Simulation summary

Task: estimate the rev-vdW-DF2 result for a neutral Se vacancy (site 1 of 3) in Ge4Se3Te (Pm) (32-atom cell, from the pure elements).
Answer: E_form 2.27 eV

Task: estimate the r²SCAN+D3(BJ) result for a neutral As-site vacancy (VAs) (site 4 of 5) in InGa6P2As5 (Cm) (42-atom cell, from the pure elements) (remark: doubtful).
Answer: E_form 3.84 eV

Q: What does PBEsol give for a neutral Ga vacancy in Mg2GaBiO6 (R3) (40-atom cell, from the pure elements)?
A: The E_form is 9.81 eV.

Task: estimate the MACE-MPA-0 (machine-learned potential) result for a neutral Ti-site vacancy (VTi) in La2Ti2O7 (C2/m) (33-atom cell, from the pure elements).
Answer: E_form 12.72 eV

Q: What does PBEsol give for a neutral Sn antisite on the Si site (SnSi) (site 1 of 3) in Sn7Ge6Si3 (Pm) (32-atom cell, from the pure elements)?
A: The E_form is -0.09 eV.

Q: What does r2SCAN give for a neutral Bi antisite on the Sb site (BiSb) (site 1 of 2) in Y6As2Sb3Bi (P-1) (36-atom cell, from the pure elements)?
A: The E_form is 0.62 eV.

Q: What does r2SCAN give for a neutral Co antisite on the Al site (CoAl) (9-fold site) in CoAl5 (I4/mcm) (24-atom cell, Co-rich)?
A: The E_form is 0.38 eV.

Q: What does r2SCAN give for a neutral C interstitial in V5P3 (P63/mcm) (32-atom cell, P-rich)?
A: The E_form is -1.29 eV.